Simulation summary

1. In2AsSb (space group Cc): PET-OMat-S (machine-learned potential) energy relative to the P3m1 order -4.514 meV/atom